compound	space group	system	theory	result
MnSiO3	C2/c	-	HSE06	birefringence at 193 nm on HSE06's bands 0.037; refractive index at 193 nm on HSE06's bands 1.94
Heusler LiNi2Ge	-	-	r2SCAN	volume 11 Å³/atom
La3Sb3N	C2/m, no. 12	-	r²SCAN+rVV10	net magnetic moment 0.0 μB/atom
Ti2NbO6	P-31m, no. 162	-	r²SCAN, from the optical spectrum	plasma energy of the free electrons 1.82 eV
Ag2HgSnSe2S2	C2, no. 5	-	HSE06	calculated band gap 0.8 eV
Ga2Si2O7(11-1) surface	C2/c, no. 15	-	r²SCAN+rVV10	surface energy 1.0 J/m2
Sc4Pt2In5	Pbam	(100) surface	r2SCAN	work function 4.2 eV
Sc2Ni2Tl	P4/mbm, no. 127	-	r2SCAN	volume 17 Å³/atom